DFT results

Compound, System, Method, Remark, Result
shorted capacitor of polar (Pca21) Hf0.5Zr0.5O2 (001) on Ti-ended TiN(111) and under Mo(110), "8 cation planes thick, ordered alloy, rock-salt TiN and bcc Mo strained to fit the film, abrupt single-domain model, polarization counted from cubic fluorite, polarized toward the top interface", HSE06 band edges on the r2SCAN+rVV10 line-up, this method missed its lab check, n-type Schottky barrier with polarisation pointing away from the interface 1.44 eV; n-type SBH (polarization into the interface) 2.05 eV; hole Schottky barrier height with polarization pointing away from the interface 4.33 eV; Schottky barrier for holes ΦBp (P toward the contact) 3.73 eV
an extra Ar atom in amorphous Ti37Al27C36, "in one cell, at the highest saddle of the easiest endless path, with nearby atoms Al 2.55, Al 2.60, Al 2.65, Al 2.85, Al 3.07, Al 3.11, Al 3.22, Ti 3.45, Ti 3.56 Å away, without zero-point energy", PBEsol on rescaled r2SCAN geometries, not checked against measurements; for H in metallic glasses such barriers are mostly above the measured ones; a learned potential made the glass, activation energy of permeability per atom relative to Ar gas 6.47 eV
"GaN(101̄0):OH,H (one OH per top Ga, one H per top N) + 1.0 HF nm⁻²", A = 0.99 nm² per surface cell, r2SCAN+rVV10, "a rebuilt layer, which a real surface needn't reach", "N_broken (back bonds, per cell) 6"
a bilayer of GaSe-type GaInS2 (S-Ga-In-S from the bottom) on HfSe2 in AbC AbbA stacking, "sites lettered from the bottom, anions in capitals, strained to a common lattice", rev-vdW-DF2 with spin-orbit coupling, not checked against measurements, valence-band maximum (VBM) at Γ vs. vacuum above the slab -5.827 eV; share of the VBM partial charge density in layer 1 from the bottom 100 %; share of the VBM partial charge density in layer 2 from the bottom 0.00 %; M-valley conduction band edge Ec relative to the vacuum level on the upper side -5.530 eV; fraction of the CBM probability density in layer 1 from the bottom 98 %; fraction of the CBM probability density in layer 2 from the bottom 2 %